First-principles data

## clean Ru(0001), reaction Ni(CO)4 → Ni(CO)3* + CO* (dissociative adsorption), 1.01 nm² simulation cell
RPBE//r2SCAN+rVV10 results
remark: not checked against measurements
reaction energy (from the separated reactants to the product, at the best site found): -2.68 eV

## the reaction Al(C2H5)3Cl* → Al(C2H5)2Cl* + C2H5* on Al/Co-terminated CoAl(110)
rev-vdW-DF2 results
remark: this method puts whole depositions too far uphill
reaction energy (each species adsorbed separately): -0.66 eV

## the reaction Si2H6* → 2 SiH3* on Mo(110) precovered with 2.9 (CH3)3CN per nm², 1.75 nm² cell
optB88-vdW//rev-vdW-DF2 results
remark: not checked against measurements; it may split as it lands; an adsorbed state may be short-lived
reaction energy (each species adsorbed separately): -3.23 eV

## SiClOC(CH₃)(CHC(CH₃)(O))* → acac* + SiCl* on the Si-terminated CoSi₂(111) surface, acac: acetylacetonate
optB88-vdW//rev-vdW-DF2 results
remark: not checked against measurements
reaction energy (each species adsorbed separately): 0.50 eV

## the reaction IrF6* + AlH2* → IrF5* + AlH2F* on Ir(111)
rev-vdW-DF2 results
remark: this method puts whole depositions too far uphill; a bond is so stretched that an adsorbate may be little more than its pieces
reaction energy (each species adsorbed separately): -3.14 eV

## α-cristobalite SiO2(101) with 4.9 single silanols per nm², reaction O-WF5* + NH3 → O-WF4(NH2)* + HF (co-reactant's ligand exchange; following O-H* + WF6 → O-WF5* + HF; the grafted W is bonded to one O of the surface), 1.63 nm² cell
RPBE//r2SCAN+rVV10 results
remark: not checked against measurements; other bonds change too
reaction energy (from the separated reactants to the separated products): 0.65 eV

## otherwise H-terminated GaN(000-1), reaction CH3* + H* → CH4(g) (recombinative desorption) at two neighbouring top atoms (N-CH3 and N-H), H-covered to 0.75 monolayer, 1.05 nm² periodic surface cell
HSE06-D3(BJ)//r2SCAN+rVV10 results
remark: not checked against measurements; its electronic state is in doubt
reaction energy (to the adsorbed products, before desorption): 3.84 eV
desorption energy of the gaseous product: 0.22 eV

## bare TiN(100), reaction ZnEt2 → ZnEt* + Et* (ZnEt2 = diethylzinc), 1.16 nm² cell
optB88-vdW//r2SCAN+rVV10 results
remark: not checked against measurements
reaction energy (from the separated reactants to the adsorbed products): -0.40 eV

## Si(100)-(2×1), with one Cl on each dimer atom, reaction Cl* + PH2(tBu) → PH(tBu)* + HCl (PH2(tBu) = (tert-butyl)phosphine), 1.18 nm² cell
HSE06-D3(BJ)//r2SCAN+rVV10 results
remark: not checked against measurements
reaction energy (from the separated reactants to the adsorbed products): 0.15 eV
reaction energy (from the separated reactants to the separated products): 0.38 eV
desorption energy of the gaseous product: 0.24 eV

## amorphous InGaZnO4 with 6.9 OH per nm², reaction O-H* + O-SiMe2(NMe2)* → (O)2SiMe2* + HNMe2 (later ligand exchange; following O-H* + SiMe2(NMe2)2 → O-SiMe2(NMe2)* + HNMe2; the grafted Si is bonded to one O of the surface), 1.16 nm² cell
HSE06-D3(BJ)//r2SCAN+rVV10 results
remark: not checked against measurements; may be largely strain; one patch of a glass that a learned potential made; other bonds change too
reaction energy (to the separated products): 1.12 eV
reaction energy (to the adsorbed products, before desorption): 0.80 eV
desorption energy of the gaseous product: 0.32 eV

## reaction Al(Cp)* → Al* + (Cp)* on Al-terminated θ-CuAl2(001) precovered with 10.9 Al per nm², periodic surface cell of 1.46 square nanometres
optB88-vdW//rev-vdW-DF2 results
remark: this method puts whole depositions too far uphill; the surface itself rearranges; an adsorbed state may be short-lived
reaction energy (each species adsorbed separately): -0.14 eV

## surface reaction MoO(NH₃)Cl₄(ads) → MoO(HCl)(NH₂)Cl₃(ads) on Mo/N-terminated β-Mo₂N(001)
RPBE//rev-vdW-DF2 results
remark: this method puts whole depositions too far uphill
reaction energy (each species adsorbed separately): 1.79 eV

## OH-terminated anatase TiO₂(001) with 4.7 terminal OH groups per nm², reaction O-H* + InMe3 → O-InMe2* + CH4 (first ligand exchange), 1.28 nm² simulation cell
rev-vdW-DF2//r2SCAN+rVV10 results
remark: not checked against measurements; other bonds change too
reaction energy (from the separated reactants to the separated products): -1.88 eV
reaction energy (from the separated reactants to the adsorbed products, before desorption): -1.90 eV
desorption energy of the gaseous product: 0.02 eV

## elementary step CH₃CH* + * → CH₃* + CH* on Cu(111)
r2SCAN+rVV10//rev-vdW-DF2 results
remark: not checked against measurements
reaction energy (each species adsorbed separately): 0.63 eV

## the reaction CCH2CHC* + O* → CCHCHC* + OH* on Rh(211)
RPBE//rev-vdW-DF2 results
remark: not checked against measurements
reaction energy (each species adsorbed separately): -0.33 eV

## the reaction AlH3(N(CH3)3)* → AlH3* + N(CH3)3* on Al/Ni-terminated NiAl(110)
RPBE//rev-vdW-DF2 results
remark: this method puts whole depositions too far uphill
reaction energy (each species adsorbed separately): 0.38 eV

## a-Si₂N₂O (NH₂: 1.7 nm⁻², OH: 3.4 nm⁻², NH: 3.4 nm⁻²), reaction O-H* + MoOCl4 → O-MoCl4(OH)*, 1.18 nm² periodic slab model
optB88-vdW//r2SCAN+rVV10 results
remark: not checked against measurements; its edge-sharing tetrahedra may be unusually reactive; one patch of a glass that a learned potential made; the product is barely a minimum; the slab has a lower form
reaction energy (from the separated reactants to the adsorbed products): -0.53 eV

## bare W(110), reaction Hf(MeCp)2Me(OMe) → C14H19HfO* + H* (by C-H scission; Hf(MeCp)2Me(OMe) = methoxo(methyl)bis(methylcyclopentadienyl)hafnium) at a full inhibitor layer of acetic acid (bound by AcOH → C2H3O2* + ½ H2; 7.4 per nm²), less one molecule per cell,, 1.48 nm² cell
optB88-vdW//r2SCAN+rVV10 results
remark: not checked against measurements; a product has no bond to the surface, and might desorb
reaction energy (from the separated reactants to the adsorbed products): 0.67 eV

## reaction of adsorbed H₂O with adsorbed O to form 2 adsorbed OH on the Al/Ir-terminated (110) surface of IrAl
RPBE//rev-vdW-DF2 results
remark: not checked against measurements
reaction energy (each species adsorbed separately): 0.02 eV

## Al(CH₃CH(CH₂)CH₃)3Cl* + Rh(CO)₂* → Al(CH₃CH(CH₂)CH₃)2Cl* + Rh(CH₃CH(CH₂)CH₃)(CO)₂* on the Al/Rh-terminated RhAl(110) surface
optB88-vdW//rev-vdW-DF2 results
remark: this method puts whole depositions too far uphill; an adsorbate has partly split
reaction energy (each species adsorbed separately): -0.69 eV

## reaction Ni(EtCp)2* + H* → Ni(EtCp)* + EtCpH* on Ni-terminated δ-Ni2Si(100) (axes b < a < c), EtCpH: 1-ethylcyclopentadiene
RPBE//rev-vdW-DF2 results
remark: this method puts whole depositions too far uphill
reaction energy (each species adsorbed separately): -1.97 eV

## the reaction CHNH* → HCN* + H* on Si-terminated MnP-type RhSi(011) (axes b < a < c)
RPBE//rev-vdW-DF2 results
remark: not checked against measurements
reaction energy (each species adsorbed separately): 0.51 eV

## CH₃C(C)NCCH* dissociation into CH₃C(C)NC* and CH* on the Co/Si-terminated CoSi(100) surface
rev-vdW-DF2 results
remark: not checked against measurements
reaction energy (each species adsorbed separately): 0.13 eV

## a-Al₂O₃ slab with 7.2 surface OH per nm², reaction OH* + FC6H4NH2 → C6H5FN* + H2O, 1.11 nm² periodic slab model
r2SCAN+rVV10 results
remark: not checked against measurements; one patch of a glass that a learned potential made; the slab has a lower form
reaction energy (from the separated reactants to the adsorbed products): -0.31 eV
reaction energy (from the separated reactants to the separated products): 0.20 eV
reaction energy (from the separated reactants to the separated products, with the surface annealed): -0.02 eV
desorption energy of the gaseous product: 0.51 eV